DFT results

* HfS6Zr2(11-20) surface [P-3m1], d_slab = 7.0 Å: GGA-PBEsol electron affinity χ 4.85 eV
* ScGa3C3 [P-6m2], (11-20) surface, 3.4 Å film: LDA average DOS within approximately ±0.2 eV of the Fermi level 0.474 states/eV per atom